Computed values

r2SCAN+rVV10 run on bare W(110), reaction Mo(C6H6)2 → Mo(C6H6)* + C6H6*, 1.13 nm² cell (remark: this method missed its lab check on barriers; a higher saddle may lie on the way; crowded by its periodic images; the adsorbed molecule has a nearly broken bond) finished: activation barrier from the adsorbed state = 1.54 eV
rev-vdW-DF2//r2SCAN+rVV10 run on amorphous Si3N4 slab with coverages of 4.3 NH2 nm⁻² and 4.3 NH nm⁻², holding the Mo(cht)(CO)2 fragment left when Mo(cht)(CO)3 loses CO, reaction Mo(cht)(CO)2* + H2 → Mo(cht)(CO)(H2)* + CO, surface cell area 1.16 nm² (remark: not checked against measurements; its edge-sharing tetrahedra may be unusually reactive; one patch of a glass that a learned potential made; the slab has a lower form) finished: activation barrier from the adsorbed state = 2.01 eV, TS energy relative to separated reactants = 1.94 eV, E(adsorbed products) − E(separated reactants) = 1.35 eV, reaction energy from the separated reactants to the separated products = 1.51 eV, desorption energy E_des of the gas-phase product = 0.16 eV
RPBE//r2SCAN+rVV10 run on Ge(111), with one Br on each top Ge atom, etch step (*Ge)2GeBr2 + HBr(g) → (*Ge)GeBr3 + *GeH (HBr breaking the Ge-Ge back bond; once the site has reacted with 1 Br2), 1.25 nm² cell (remark: r2SCAN+rVV10 missed its lab check on barriers; a barrierless path may exist; a higher saddle may lie on the way; an adsorbed atom starts beneath the surface; includes the strain of a crowded layer; other bonds change too; the saddle covers only a later part of the step) finished: forward activation energy, relative to the initial state (IS) = 1.38 eV, TS energy relative to separated reactants = -1.28 eV
RPBE//r2SCAN+rVV10 run on alpha-cristobalite SiO2 (101) surface, single silanol coverage 4.9 /nm², reaction O-WF5* + AlEt3 → O-WEtF4* + AlEt2F (ligand swap with a co-reactant; following O-H* + WF6 → O-WF5* + HF; the grafted W is bonded to one O of the surface), 1.63 nm² supercell (remark: not checked against measurements; the saddle covers only part of the step) finished: activation energy from the adsorbed state = 1.02 eV, transition state energy with respect to the isolated reactants = 0.99 eV, reverse barrier height with respect to the products in their adsorbed state = 1.15 eV, max(Ej − Ei) over all states i and later states j of the reaction path, including the desorbed state = 1.02 eV
HSE06-D3(BJ)//r2SCAN+rVV10 run on amorphous WO3 surface bearing 4.1 OH groups per square nanometer, a model of the native oxide on W metal, reaction butanal → butanal* (bound by its C and its O), surface cell area 1.46 nm² (remark: r2SCAN+rVV10 missed its lab check on barriers; a higher saddle may lie on the way; an unconfirmed saddle; one patch of a glass that a learned potential made) finished: activation barrier from the adsorbed state = 0.99 eV, TS energy relative to separated reactants = -0.01 eV
HSE06-D3(BJ)//r2SCAN+rVV10 with a CCSD(T) cluster correction run on otherwise H-saturated Si(001)(2×1), reaction SiH2* → Si* + H2(g) (elimination from an adsorbed fragment; the group's H leaves with one of its own H atoms) bridging the two atoms of one dimer (Si and Si), 2.36 nm² supercell (remark: not checked against measurements; a higher saddle may lie on the way) finished: Ea = 2.08 eV, reverse activation energy from an intermediate = 1.41 eV
HSE06-D3(BJ)//r2SCAN+rVV10 run on clean Ge-terminated Si(001)-(2×1) (three Ge layers), reaction SiHCl3(g) → SiHCl2* + Cl* (dissociative adsorption; the two halves go to the two atoms of one dimer) at whichever two nearby dimer atoms give the lowest path (bare Ge and bare Ge), 2.36 nm² supercell (remark: r2SCAN+rVV10 missed its lab check on barriers) finished: activation energy from the adsorbed state = 0.42 eV, transition state energy with respect to the isolated reactants = -0.14 eV, backward reaction barrier = 1.71 eV, energetic span δE, max(Ej − Ei) with state j after state i = 0.42 eV
rev-vdW-DF2//r2SCAN+rVV10 run on hydroxylated wurtzite ZnO(0001) (5.6 bridging OH nm⁻²), reaction O-H* + Ga(NMe2)3 → O-Ga(NMe2)2* + HNMe2 (first ligand exchange), 1.08 nm² supercell (remark: r2SCAN+rVV10 missed its lab check on barriers; a higher saddle may lie on the way; the polar slab has an unscreened field) finished: activation energy from the adsorbed state = 0.60 eV, transition state energy with respect to the isolated reactants = -1.65 eV, reverse barrier height with respect to the products in their adsorbed state = 1.10 eV, max(Ej − Ei) over all states i and later states j of the reaction path, including the desorbed state = 0.80 eV
rev-vdW-DF2//r2SCAN+rVV10 run on O-terminated TiN(111) with 1 ML O on the sites of the next N layer and H on 1/3 of the O atoms, reaction O-H* + MoCp2H2 → O-MoH2(C5H5)* + CpH (MoCp2H2 = bis(cyclopentadienyl)dihydridomolybdenum), surface cell area 0.93 nm² (remark: r2SCAN+rVV10 missed its lab check on barriers; a higher saddle may lie on the way; a lower path may exist) finished: activation barrier from the adsorbed state = 2.41 eV, TS energy relative to separated reactants = 1.43 eV
optB88-vdW//r2SCAN+rVV10 run on AlN(0001) with every outermost Al atom capped, 75% by NH2 and 25% by NH3, reaction N-H* + Hf(NEtMe)4 → N-Hf(NEtMe)3* + HNEtMe (Hf(NEtMe)4 = tetrakis(ethylmethylamido)hafnium), surface cell area 1.00 nm² (remark: r2SCAN+rVV10 missed its lab check on barriers; crowded by its periodic images; the polar slab has an unscreened field) finished: activation barrier from the adsorbed state = 1.07 eV, TS energy relative to separated reactants = -0.24 eV
r2SCAN on r2SCAN+rVV10 geometries run on porous organosilicate glass (SiCOH) with two methyl groups to three Si (modelled as Si27C18O45H54), reaction Si-CH3 + H2O → Si-OH + CH4 of one molecule with one Si-CH3 bond, at the bond with the lowest transition state found (remark: barely checked against measurements; the glass is a bond-switching model; probably about 0.2 eV too low, to judge by coupled cluster on molecules) finished: barrier to reaction from the molecule's energetically most favourable state beside the bond = 1.95 eV
r2SCAN+rVV10 run on hydroxylated monoclinic HfO2(-111) surface with terminal and bridging OH densities of 2.3 and 2.3 nm⁻², respectively, reaction O-H* + Ti(OiPr)4 → O-Ti(OiPr)3* + iPrOH (first ligand exchange), 1.31 nm² supercell (remark: this method missed its lab check on barriers) finished: activation energy from the adsorbed state = 0.73 eV, transition state energy with respect to the isolated reactants = -2.67 eV, reverse barrier height with respect to the products in their adsorbed state = 0.12 eV